According to r2SCANh, Cu16Ga16TeSe16S15 (space group P2) has a formation enthalpy of -0.68 eV atom⁻¹.